Calculated properties

Task: estimate the PET-OMat-S (machine-learned potential) result for NaAsTe2 (No. 127) (at 3 GPa).
Answer: average volume per atom 24.8 A^3/atom

Task: estimate the SevenNet-l3i5 (machine-learned potential) result for Ti6VSiC4 (No. 187) ((10-10) biaxial strain, ε = +3%).
Answer: average volume per atom 12.7 A^3/atom

Q: What does MACE-MPA-0 (machine-learned potential) give for HgZnSTe (No. 156)?
A: The average volume per atom is 28.3 A^3/atom.

Task: estimate the PBE result for RbLiCu2Te2 (No. 164).
Answer: average volume per atom 24.9 A^3/atom